Simulation summary

formula; symmetry; case; theory; remark; result
alpha-alumina; R-3c; iridium-on-aluminum substitution, neutral, 1e20 defects/cm³, averaged over directions; r²SCAN + T-matrix and Boltzmann transport; this method missed its lab check; "phonon thermal conductivity at 300 K with mean free paths limited to 20 nm by boundary scattering 10.7 W/(m·K); phonon thermal conductivity at 300 K with mean free paths limited to 100 nm by boundary scattering 15.5 W/(m·K); phonon thermal conductivity at 300 K with mean free paths limited to 1000 nm by boundary scattering 21.2 W/(m·K)"
c-boron phosphide; -; titanium-on-boron substitution, charge +1, Ti relaxed off the site, no free-carrier scattering; HSE06 (partly with r²SCAN force constants) + T-matrix and Boltzmann transport; "the same calculation in r2SCAN missed its lab check on dopants that give free carriers; from a small supercell, whose images affect the defect strongly"; "κL at 300 K with 1 × 10¹⁷ defects/cm³ 530 W/(m·K); phonon thermal conductivity at 300 K and a defect density of 1 × 10¹⁸ cm⁻³ 492 W/(m·K); 300 K lattice thermal conductivity at a defect density of 1E19 cm-3 347 W/(m·K); κ_latt(300 K) at a defect concentration of 1×10²⁰ cm⁻³ 159 W/(m·K); lattice thermal conductivity κL (300 K, 1e21 defects/cm³) 55.8 W/(m·K)"
beta-silicon carbide; -; gallium-on-carbon substitution, charge +2, 3 unpaired electrons, no free-carrier scattering, 1e20 defects/cm³; r²SCAN + T-matrix and Boltzmann transport; "this method missed its lab check on dopants that give free carriers; the defect's scattering is probably a little low; leaves out scattering by the defect's spin or reorientation; may not be converged in the phonon mesh"; "phonon thermal conductivity at 300 K with mean free paths limited to 20 nm by boundary scattering 28.6 W/(m·K); phonon thermal conductivity at 300 K with mean free paths limited to 100 nm by boundary scattering 60.6 W/(m·K); phonon thermal conductivity at 300 K with mean free paths limited to 1000 nm by boundary scattering 97.9 W/(m·K)"
α-gallium oxide; R-3c; arsenic-on-oxygen substitution, charge -1, no free-carrier scattering, 1e20 defects/cm³, averaged over directions; HSE06 (partly with r²SCAN force constants) + T-matrix and Boltzmann transport; "the same calculation in r2SCAN missed its lab check on dopants that give free carriers; the defect's scattering is probably a little low"; "phonon thermal conductivity at 300 K with mean free paths limited to 20 nm by boundary scattering 4.66 W/(m·K); phonon thermal conductivity at 300 K with mean free paths limited to 100 nm by boundary scattering 6.32 W/(m·K); phonon thermal conductivity at 300 K with mean free paths limited to 1000 nm by boundary scattering 8.55 W/(m·K)"